Computed values

[harmonic transition-state theory on r2SCAN+rVV10//rev-vdW-DF2] elementary step CH3CH2I* + * → C2H5* + I* on Ru(0001) (remark: the same calculation in rev-vdW-DF2 missed its lab check on barriers; further bonds break past the saddle): base-10 logarithm of the forward reaction rate constant in s⁻¹ at 200 °C = 12.3, base-10 logarithm of the forward reaction rate constant in s⁻¹ at 300 °C = 12.5, base-10 logarithm of the forward reaction rate constant in s⁻¹ at 400 °C = 12.6, base-10 logarithm of the per-site reverse rate constant in s⁻¹ at 300 °C and unit coverages = -3.4, base-10 logarithm of the reactive sticking coefficient at 300 °C = 0.0
[harmonic transition-state theory on r2SCAN+rVV10//rev-vdW-DF2] the reaction Mo(CH2CHCH2)Cp(CO)2* → Mo(CH2CHCH2)(CO)2* + (Cp)* on Mo(110) (remark: the same calculation in rev-vdW-DF2 missed its lab check on barriers; it probably has a faster way to split; DFT didn't follow the whole path): base-10 logarithm of the forward reaction rate constant in s⁻¹ at 200 °C = -2.9, base-10 logarithm of the forward reaction rate constant in s⁻¹ at 300 °C = 0.0, base-10 logarithm of the forward reaction rate constant in s⁻¹ at 400 °C = 2.0, base-10 logarithm of the per-site reverse rate constant in s⁻¹ at 300 °C and unit coverages = -6.5, base-10 logarithm of the reactive sticking coefficient at 300 °C = 0.0